With r2SCAN+U, we obtain for Na2MnP5O15 [P21/m] a distance to the next valence band of its spin of 0.00 eV. Calculations on LiCa₂Fe₂N₃ (lithium calcium iron nitride) [C2/c] with DFT-r2SCAN yield a distance to the next valence band of its spin of 0.73 eV. With r2SCAN+U, we obtain for K14Fe4O13 [P21/c] a distance to the next valence band of its spin of 0.00 eV. Calculations on RbLiTcBr₆ (rubidium lithium technetium bromide) [P3̄1c] with r2SCAN+rVV10 yield a distance to the next valence band of its spin of 0.00 eV. Calculations on BiCrGeO5 [P-1] with r2SCAN+U yield a distance to the next valence band of its spin of 0.04 eV. With DFT-r2SCAN, we obtain for BaNd2CoS5 [I4/mcm] a distance to the next valence band of its spin of 0.19 eV. With r2SCAN+rVV10, we obtain for UTl₃Ge₂Te₆ [C2/m] a distance to the next valence band of its spin of 0.12 eV. Calculations on Nd₃MnAlS₇ (neodymium manganese aluminum sulfide) [P6₃] with DFT-r2SCAN yield a distance to the next valence band of its spin of 0.00 eV. With r2SCAN+rVV10, we obtain for Na₃Bi₂NpSe₆ (sodium bismuth neptunium selenide) [C2/m] a distance to the next valence band of its spin of 0.11 eV. Calculations on Rb₂MnO₃ (rubidium manganese oxide) [Cmcm] with r2SCAN+U yield a distance to the next valence band of its spin of 0.19 eV. With r2SCAN+U, we obtain for NaMgNiAtO6 [P312] a distance to the next valence band of its spin of 0.00 eV. With DFT-r2SCAN, we obtain for LuRuO₄ (lutetium ruthenium oxide) [P2₁/c] a distance to the next valence band of its spin of 0.00 eV. Calculations on Cs₃Sr₂UTe₆ (cesium strontium uranium telluride) [C2/m] with r2SCAN+rVV10 yield a distance to the next valence band of its spin of 0.00 eV. Calculations on 6H-Ru₂LuBa₃O₉ with DFT-r2SCAN yield a distance to the next valence band of its spin of 0.11 eV. With r2SCAN+rVV10, we obtain for ULi₂GeTe₄ [P2/m] a distance to the next valence band of its spin of 0.25 eV. Calculations on ErCuTe₂O₆Cl [P2₁/c] with DFT-r2SCAN yield a distance to the next valence band of its spin of 0.00 eV. With r2SCAN+rVV10, we obtain for Cs₄Ca₃PuCl₁₂ (cesium calcium plutonium chloride) [Im3̄m] a distance to the next valence band of its spin of 0.00 eV. With r2SCAN+U, we obtain for KPb₂UBr₈ (potassium lead uranium bromide) [P2/m] a distance to the next valence band of its spin of 0.00 eV and a distance to the valence top of the other spin of 1.77 eV. With DFT-r2SCAN, we obtain for SrPu₄O₁₂ (strontium plutonium oxide) [C2/m] a distance to the next valence band of its spin of 0.02 eV. With r2SCAN+U, we obtain for Ca₄Ti₄O₁₁ (calcium titanium oxide) [P1] a distance to the next valence band of its spin of 0.23 eV. With DFT-r2SCAN, we obtain for NiRuS₄ (nickel ruthenium sulfide) [P2₁/c] a distance to the next valence band of its spin of 0.23 eV. Calculations on LiHgUCl₆ (lithium mercury uranium chloride) [P312] with r2SCAN+rVV10 yield a distance to the next valence band of its spin of 0.00 eV. With DFT-r2SCAN, we obtain for PdGeRuO6 [P42nm] a distance to the next valence band of its spin of 0.03 eV. Calculations on Ra₂MnPaO₆ (radium manganese protactinium oxide) [I4/mmm] with r2SCAN+U yield a distance to the next valence band of its spin of 0.89 eV. Calculations on Cr2O3 [Pbcn] with r2SCAN+U yield a distance to the next valence band of its spin of 0.00 eV. Calculations on FrCm(SeO₄)₂ [P3̄] with DFT-r2SCAN yield a distance to the next valence band of its spin of 0.01 eV. Calculations on TiTa₂O₆ (titanium tantalum oxide) [C2/m] with r2SCAN+U yield a distance to the next valence band of its spin of 0.73 eV. With DFT-r2SCAN, we obtain for AgCrTiSe₄ (silver chromium titanium selenide) [Ima2] a distance to the next valence band of its spin of 0.01 eV. Calculations on Na₄Co₇P₆O₂₄ [Cm] with r2SCAN+U yield a distance to the next valence band of its spin of 0.32 eV. With r2SCAN+U, we obtain for MgNiCo2O6 [P-1] a distance to the next valence band of its spin of 0.26 eV. Calculations on Cs₃Ag₂PuCl₈ (cesium silver plutonium chloride) [C2/m] with r2SCAN+rVV10 yield a distance to the next valence band of its spin of 0.01 eV and a distance to the valence top of the other spin of 1.04 eV. With r2SCAN+U, we obtain for CeGd₂TaO₇ (cerium gadolinium tantalum oxide) [Cmcm] a distance to the next valence band of its spin of 2.52 eV.